Computed values

Q: What does r²SCAN+U give for Fr2NaCeI6 (space group Fm-3m)?
A: The Ce atomic magnetic moment μ(Ce) is 1.03 μB.

Q: What does r²SCAN+rVV10 give for Br5Cs4Tl (space group I4)?
A: The cesium electric field gradient (Vzz) is -2.07 ×10²¹ V/m², the EFG asymmetry (Cs) is 0.92, the abs(CQ) for Cs is 0.172 MHz, the max. NQR freq. (Cs) is 0.033 MHz, the thallium electric field gradient (Vzz) is -0.056 ×10²¹ V/m² and the EFG asymmetry (Tl) is 0.00.